Sb3GaSe4Te2, Br on the Se site (Br_Se) (site 1 of 4) in a sheet, 1/8 substitution by HSE06 → theoretical gap between filled and empty levels 0.000 eV
SrAl4 (I4/mmm), Y substituting for Sr, 1 in 5 by PBEsol → substitution energy 0.17 eV
PdAs2 (Pa-3), (001) surface, 11.9 Å film by LDA (remark: doubtful) → density of states within about 0.2 eV of the Fermi level 0.241 states/eV per atom
ZnCd5S2Se4 (R3) by r2SCAN → volume 26.6 Å³ per atom